With r2SCAN on HSE06 geometries, we obtain for the (N_O–H_i) defect complex in hexagonal La2O3 (P-3m1) (charge -1, spin 1/2, on the O site with 6 La at a mean 2.73 Å, about C3v symmetry, nucleus: O with 4 La at 2.33 to 2.42 Å, 3.82 Å from the atom with the most spin, mean of 3 alike) (remark: this charge is never the stable one) a quadrupole coupling eQVzz/h of ¹⁷O of 0.72 MHz and a net spin on the atom (in its Voronoi cell) of 0.040 electrons. Calculations on Sn on Hf's site next to W on Hf's site in monoclinic HfO2 (P21/c) (charge -2, spin 1, about C1 symmetry, nucleus: O with 1 W at 1.99 Å, 1 Hf at 2.04 Å and 1 Sn at 2.28 Å, 1.99 Å from the atom with the most spin) with DD-PBE0 on HSE06 geometries (remark: the sign means little, as η is near 1) yield a quadrupole coupling eQVzz/h of ¹⁷O of -2.36 MHz.